DFT results

Ba₃Pb₂O₇ (I4/mmm) by r2SCAN meta-GGA → density 7.68 g/cc, energy above the convex hull of competing phases 6 meV atom⁻¹, energy of cohesion 4.72 eV atom⁻¹
LiCrGeO₄ (Cmcm) by r²SCAN+U → density 4.63 g/cc, energy above the convex hull of competing phases 66 meV atom⁻¹ [observed: LiCrGeO4 (spinel, Fd-3m): density = 4.72 g/cm³ (X-ray density)]
RbMo₃O₆S₂ (C2/m) by r2SCAN meta-GGA → density 3.20 g/cc, energy above the convex hull of competing phases 113 meV atom⁻¹, energy of cohesion 5.16 eV atom⁻¹
MnFeCo₃ (R3m) by r2SCAN meta-GGA → density 8.26 g/cc, energy above the convex hull of competing phases 24 meV atom⁻¹, energy of cohesion 4.55 eV atom⁻¹, electronic density of states at the Fermi level N(E_F) 0.51 per eV per atom
SrLaMgRuO₆ (P2₁/m) by r2SCAN meta-GGA → density 6.08 g/cc, energy above the convex hull of competing phases -24 meV atom⁻¹, energy of cohesion 5.77 eV atom⁻¹
ordered Mg₀.₅Cd₀.₅In (C2/m) by r2SCAN meta-GGA → density 6.53 g/cc, energy of cohesion 1.95 eV atom⁻¹, electronic density of states at the Fermi level N(E_F) 0.38 per eV per atom
BaSr3Nb2Mo2O12 (P4/n) by r2SCAN meta-GGA → density 6.10 g/cc, energy above the convex hull of competing phases 5 meV atom⁻¹, energy of cohesion 6.20 eV atom⁻¹
CoVO(PO₄) (C2/c) by r²SCAN+rVV10 → density 4.22 g/cc, energy of cohesion 5.72 eV atom⁻¹
MnTcBr₆ (Imm2) by r²SCAN+U+rVV10 → density 4.54 g/cc
Ni4Al3Si (R3) by DFT (PBE) → density 5.90 g/cc, energy above the convex hull of competing phases -8 meV atom⁻¹, energy of cohesion 4.86 eV atom⁻¹, electronic density of states at the Fermi level N(E_F) 0.26 per eV per atom
Cs2WS4 (Cmc21) by r²SCAN+rVV10 → density 4.11 g/cc, energy above the convex hull of competing phases 40 meV atom⁻¹, energy of cohesion 4.36 eV atom⁻¹
Cs₄FeS₅ (Cmmm) by r²SCAN+rVV10 → density 3.31 g/cc, energy above the convex hull of competing phases 66 meV atom⁻¹, energy of cohesion 3.42 eV atom⁻¹
Ti₆Al₂CO (P4/mbm) by r2SCAN meta-GGA → density 4.34 g/cc, energy of cohesion 5.57 eV atom⁻¹, electronic density of states at the Fermi level N(E_F) 0.67 per eV per atom
Sc₃MgAu₂In₃ (P6̄2m), no spin by r2SCAN meta-GGA → density 7.99 g/cc, energy of cohesion 3.68 eV atom⁻¹, electronic density of states at the Fermi level N(E_F) 0.571 per eV per atom
Hf₂GeO₆ (C2/c) by r2SCAN meta-GGA → density 9.08 g/cc, energy above the convex hull of competing phases 82 meV atom⁻¹, energy of cohesion 6.81 eV atom⁻¹
MnSiTeO₆ (P312) by r²SCAN+U → density 5.23 g/cc, energy above the convex hull of competing phases 57 meV atom⁻¹